DFT results

According to HSE06, calcium silver chloride (CaAgCl3) (R3c) has a calculated direct band gap of 4.28 eV. According to r2SCAN, a (11-22) slab of Zr4W3Mo3Re2 intermetallic (P-6m2) has a specific surface energy of 2.95 J/m^2.